Calculated properties

## amorphous InGaZnO_x (In/Ga/Zn molar ratio 5/1/3), O atom (bonded to 3 In; 3.56 Å from the defect) at an O vacancy holding one H (charge -1; as H on metal; the missing O was bonded to 2 In and 2 Zn; nearest metals In at 1.7 Å, In at 2.0 Å, Zn at 2.3 Å, Zn at 2.9 Å and Ga at 3.6 Å)
r2SCAN meta-GGA results
remark: such values missed their lab check; a learned potential made the glass; it may ionize in a larger cell; metals trap two of the electrons, and in HSE06 such forms are almost never as stable as charge +1
¹⁷O C_Q: 4.43 MHz
quadrupolar asymmetry parameter ηQ: 0.20

## amorphous Ga-Zn oxide (Ga:Zn = 1:5), O atom (bonded to 1 Ga and 2 Zn; 2.79 Å from the defect) at an O vacancy holding one H (charge -1; as H on metal; the missing O was bonded to 4 Zn; nearest metals Zn at 1.6 Å, Zn at 1.8 Å, Zn at 1.8 Å, Zn at 2.5 Å and Zn at 3.4 Å)
LAK on r²SCAN geometries results
remark: such values missed their lab check; a learned potential made the glass; metals trap two of the electrons, and in HSE06 such forms are almost never as stable as charge +1
¹⁷O C_Q: 4.45 MHz

## amorphous oxide of In and Ga in the atomic ratio 1:5, O atom (bonded to 2 Ga at 1.80 Å), defect-free, quenched sample 8
HSE06 on r²SCAN geometries results
remark: such values missed their lab check; a learned potential made the glass
¹⁷O C_Q: -6.46 MHz

## amorphous oxide of In and Ga in the atomic ratio 1:2, O atom (bonded to 2 In and 1 Ga; 3.34 Å from the defect) at interstitial H (charge -1; as H on metal; nearest metals Ga at 1.7 Å, In at 1.9 Å, Ga at 3.0 Å, Ga at 3.3 Å and In at 3.3 Å)
LAK on r²SCAN geometries results
remark: such values missed their lab check; a learned potential made the glass; usually not the lowest form at this charge
¹⁷O C_Q: 5.16 MHz

## amorphous Ga2O3, O atom (bonded to 3 Ga; 3.99 Å from the defect) at interstitial H (charge +1; as a hydroxyl; nearest metals Ga at 2.4 Å, Ga at 2.5 Å, Ga at 2.7 Å, Ga at 3.0 Å and Ga at 3.5 Å)
HSE06 on r²SCAN geometries results
remark: such values missed their lab check; a learned potential made the glass; includes a lasting rearrangement of the glass
¹⁷O C_Q: 5.75 MHz

## amorphous InGaZnO_x (In/Ga/Zn molar ratio 1/1/2), O atom (bonded to 2 In and 2 Zn; 3.16 Å from the defect) at interstitial H (charge -1; as H on metal; nearest metals Zn at 1.6 Å, In at 1.9 Å, Ga at 2.5 Å, Ga at 3.0 Å and Ga at 3.4 Å)
HSE06 on r²SCAN geometries results
remark: such values missed their lab check; a learned potential made the glass; usually not the lowest form at this charge; includes a lasting rearrangement of the glass
¹⁷O C_Q: -2.76 MHz

## amorphous In-Ga-Zn oxide (In:Ga:Zn = 5:1:6), O atom (bonded to 1 In, 1 Ga and 2 Zn; to 1 In and 3 Zn without the defect; 3.43 Å from the defect) at an O vacancy (charge 0; the missing O was bonded to 4 Zn; nearest metals Zn at 1.6 Å, Zn at 1.6 Å, Zn at 1.7 Å, Zn at 2.1 Å and Ga at 3.5 Å)
r2SCAN meta-GGA results
remark: such values missed their lab check; a learned potential made the glass
¹⁷O C_Q: 2.52 MHz
quadrupolar asymmetry parameter ηQ: 0.69

## amorphous oxide of In and Ga in the atomic ratio 2:1, O atom (bonded to 2 In and 1 Ga at 1.92 to 2.13 Å) (the higher in coupling of 2 such), defect-free, quenched sample 3
r2SCAN meta-GGA results
remark: such values missed their lab check; a learned potential made the glass
¹⁷O C_Q: 4.73 MHz
quadrupolar asymmetry parameter ηQ: 0.41